Simulation summary

model SiOCH: methylated a-SiO₂, 2.8 Si-CH₃ nm⁻², 1.4 OH nm⁻², (ethylcyclopentadienyl)(pyrrolyl)ruthenium adsorbed on a full inhibitor layer of acetic acid (bound by AcOH + OH* → C2H3O2* + H2O; 0.7 per nm²), 1.45 nm² cell, gas at 10 Pa by transition-state theory on r2SCAN+rVV10 (remark: not checked against measurements; one patch of a glass that a learned potential made; the slab may have a lower form; with estimated vibrations) -> log10 of the equilibrium fractional coverage by the intact molecule, ignoring reactions (250 °C) -8.6
Pd₂B (Pnnm), r2SCAN structure, axes c < a < b by HSE06 + Boltzmann transport with a constant mean free path (remark: the same calculation in r2SCAN missed its lab check; so anisotropic that a polycrystal's value can lie far from the mean) -> apparent carrier density from the size of the mean Hall coefficient at 295 K 6.21 ×10²² cm⁻³, Hall mobility at 295 K per nm of mean free path 0.820 cm²/(V s)
phosphosilicate glass with one P to eight Si (modelled as Si32P4O74), one He atom, at one cell's lowest site, centred 3.04 Å from the nearest atom of the undisturbed glass, closest contact He to O 3.08 Å by rev-vdW-DF2 on r2SCAN+rVV10 geometries (remark: not checked against measurements; the glass is a bond-switching model) -> solution energy (from the free gas, negative if bound) -0.08 eV
InGaZnO₄ (P2/m), complex formed by a H interstitial defect and an O vacancy, Ga and Zn ordered in rows, charge +1, on the O site with 2 Ga at 1.88 to 2.15 Å and 2 Zn at 1.97 Å by DFT-r2SCAN (remark: such values missed their lab check) -> initial-state O 1s binding-energy shift from the perfect crystal (one atom 4.4 Å from the defect's centre) 0.61 eV
Ru (P6₃/mmc), free-standing (0001) slab, 2.35 nm thick,, 11 atomic layers by DFT-r2SCAN -> density of states at the Fermi level 0.863 states/(eV atom)
amorphous HfO₂ with 6.7×10¹⁴ OH/cm², reaction O-H* + Hf(MeCp)2Me2 → O-Hf(MeCp)Me2* + MeCpH (Hf(MeCp)2Me2 = dimethylbis(methylcyclopentadienyl)hafnium) at a full inhibitor layer of butanethiol (bound by BuSH + OH* → C4H9S* + H2O; 3.3 per nm²), 1.19 nm² cell, gas at 10 Pa by transition-state theory on ωB97M-V//r2SCAN+rVV10 (remark: not checked against measurements; a higher saddle may lie on the way; a surface atom is drawn up, over an unknown barrier; an unconfirmed saddle; one patch of a glass that a learned potential made; with estimated vibrations) -> log10 of the rate constant of the reaction from the adsorbed state in s⁻¹ (250 °C) -18.6
Y/V co-substituted anatase TiO₂ with 1 Y and 1 V on the Ti sublattice per 8 f.u., lowest arrangement found, stress-free, space group Cmm2, the ideal anatase cell's axes a ≤ b by DFT (LDA) (remark: not checked against measurements; functionals give different space groups; the cell is polar, so this may be a frozen ferroelectric's response; includes local shifts around the defects) -> ionic polarization from formal charges 8.4 μC/cm²
the gas-phase dissociative ionization e⁻ + SnMe(CF3) → Sn(CF3)⁺ + CH3 + 2 e⁻ by ωB97M-V//ωB97X-D3(BJ) (remark: not checked against measurements) -> thermochemical threshold energy at 0 K 10.12 eV
MgF₂ (110) surface, reaction Mg* + F* + Sn(acac)2(g) → Mg(acac)* + SnF(acac)(g) at a top Mg atom (originally bonded to 5 F), 1.58 nm² cell by HSE06-D3(BJ)//r2SCAN+rVV10 (remark: not checked against measurements) -> reaction energy of the ligand's uptake -0.68 eV
diamond cubic Si (Fd-3m), Al on Si's site, charge -1, no free-carrier scattering by PBEsol (partly with r2SCAN force constants) + T-matrix and Boltzmann transport (remark: the same calculation in r2SCAN missed its lab check on dopants that give free carriers) -> threshold defect concentration (lowering the lattice thermal conductivity at 300 K by 10%) 4.3e+19 cm⁻³
aqueous etch step in which acetic acid breaks the Ga-P bond of the GaP model cluster Ga(OH)₂(H₂O)-PH₂, 3 further explicit waters, etchant at 1 mol/L, a path on which the metal first binds the new group by LC-ωPBE-D3(BJ)/SMD//B3LYP-D4 (remark: this method missed its lab check; the change with temperature is unreliable; the metal has fewer neighbors than in many solids, so may react far more easily than its film; the metal may hold too few waters; ωB97M-V's barriers on metals are below measured ones) -> log10 of the Eyring rate per bond in s⁻¹ (80 °C, 1 mol/L of etchant) 4.1
hydroxyl-covered monoclinic ZrO₂(1̄11) with a bridging OH density of 4.5 × 10¹⁴ cm⁻², surface O atom (bonded to H and Zr, and to Zr of the adsorbate; 0.2 Å above the adsorbate-free surface's top heavy atom) beside the adsorbed product of the step (O)2Zr(NMe2)2* + H2O → (O)2Zr(NMe2)(OH)* + HNMe2 (earlier: Zr(NMe2)4 binds at O-H and loses NMe2 as HNMe2, then the grafted group loses NMe2 as HNMe2 to another O-H), coverage 0.75 per nm² by r2SCAN ΔSCF on r2SCAN+rVV10 geometries (remark: its lab check passed, but had no case like this; the product may have lower forms) -> core-level O 1s binding energy (from the vacuum level of the adsorbate-free surface, calibrated to one measured line) 536.14 eV, core-level O 1s binding-energy shift (relative to the substrate's own line) 1.48 eV, initial-state part of the O 1s shift (relative to the substrate's own line) 0.45 eV, final-state (screening) part of the O 1s shift (relative to the substrate's own line) 1.03 eV
amorphous Al₂O₃ with 7.2×10¹⁴ OH/cm², full inhibitor layer of aniline (bound by aniline + OH* → C6H6N* + H2O), 1.11 nm² cell, 4.5 molecules per nm² by HSE06-D3(BJ)//r2SCAN+rVV10 (remark: r2SCAN+rVV10 missed its lab check on layers' densities and losses; one patch of a glass that a learned potential made; the full layer is unfavourable at 200 °C and 100 Pa; the slab has a lower form) -> mean reaction energy per molecule 0.17 eV, reaction energy of putting back the most weakly held molecule 0.28 eV
amorphous Ga-Zn oxide (Ga:Zn = 1:5), Zn atom (with a share of the trapped electrons; neighbours O at 1.95, 2.08 and 2.09 Å; nearest metal Zn at 2.49 Å; 1.3 Å from the defect) at an O vacancy (charge 0; the missing O was bonded to 1 Ga and 3 Zn; nearest metals Zn at 1.3 Å, Zn at 1.6 Å, Zn at 1.8 Å, Ga at 2.3 Å and Zn at 3.3 Å) by HSE06 ΔSCF on r2SCAN geometries (remark: not checked against measurements; a learned potential made the glass) -> core-level Zn 2p binding-energy shift (relative to its element's mean in the defect-free film) 0.27 eV
Mo(111) slab with a single As-for-Mo substitution at 5.2 Å depth by RPBE on rescaled rev-vdW-DF2 geometries (remark: the same calculation in rev-vdW-DF2 missed its lab check on pure metals) -> substitution energy (As taken from gaseous AsH3 minus 3/2 H2, Mo returned to solid Mo) 0.38 eV
WNiP₂ (P6₃/mmc), r2SCAN structure by DFT-HSE06 -> ballistic conductance per area (across the (0001) plane) 0.310 ×10¹⁵ S/m², ballistic conductance per area (across the (10-10) plane) 0.289 ×10¹⁵ S/m², ballistic conductance per area (across the (11-20) plane) 0.285 ×10¹⁵ S/m², ballistic conductance per area (across the (10-11) plane) 0.294 ×10¹⁵ S/m²